Calculated properties

With DFT (r2SCAN), we obtain for CaF2 (Fm-3m) (fluorite-type structure, in shear on (001) along [110], other stresses relaxed) (remark: past the first instability in r2SCAN) a separation of the calcium–fluorine neighbours most extended by the load when sheared to 21% strain of 2.597 angstrom, a separation of the calcium–fluorine neighbours most extended by the load when sheared to 24.5% strain of 2.660 angstrom, a separation of the calcium–fluorine neighbours most extended by the load when sheared to 26.1% strain of 2.694 angstrom, a separation of the calcium–fluorine neighbours most extended by the load when sheared to 28% strain of 2.734 angstrom and a separation of the calcium–fluorine neighbours most extended by the load when sheared to 31.5% strain of 2.820 angstrom.